* monoclinic hafnium oxide, H–H complex (Hᵢ–Hᵢ), charge +1, spin 1/2, about C1 symmetry, nucleus: Hf with 7 O at 2.10 to 2.23 Å and 1 H at 2.37 Å, with the most spin: hybrid DFT (HSE06) (remark: this charge is never the stable one) net spin on the atom (in its Voronoi cell) 0.302 electrons, net s spin on the atom (in its PAW sphere) 0.002 electrons, net p spin on the atom (in its PAW sphere) 0.003 electrons, net d spin on the atom (in its PAW sphere) 0.268 electrons